formula & space group & case & theory & remark & result \\
\hline
ZrGaSn2 & I4/mmm & - & r2SCAN meta-GGA & - & volume per atom 22 Å3/atom \\
Cu2SiGeAs2S2 & R3m & 1 + 1 superlattice & r2SCAN meta-GGA & - & formation energy per atom -0.3 eV atom⁻¹ \\
iron cobalt ruthenium germanide (FeCoRuGe) & P3m1, no. 156 & superlattice, 3/3 stacking & TM & doubtful: it includes the strain energy of another functional's geometry & formation energy per atom -0.3 eV atom⁻¹ \\
Hf$_{4}$Os$_{2}$Al$_{3}$In$_{3}$ intermetallic & P$\bar{6}$m2, no. 187 & superlattice, 1/1 stacking & HSE06 hybrid DFT & - & volume per atom 18 Å3/atom \\